Calculations on a vacant O site near the interface of orthorhombic-phase Hf0.5Zr0.5O2(100) on amorphous SiO2 (1.8 Å into the orthorhombic Hf0.5Zr0.5O2 from interface 1, at a site bonded to 2 Hf + 1 Zr) with hybrid DFT (HSE06) (remark: one site in one model; this method missed its lab check) yield a one third of the trace of the 91Zr hyperfine tensor A, atom with the most spin, charge state +1 of -50.6 MHz.
Calculations on an O vacancy near the interface of monoclinic ZrO2(001) on amorphous SiO2 (1.5 Å into the monoclinic ZrO2 from interface 1, at a site bonded to 3 Zr) with hybrid DFT (HSE06) (remark: one site in one model; this method missed its lab check) yield a one third of the trace of the 91Zr hyperfine tensor A, atom with the most spin, charge state +1 of -113.2 MHz.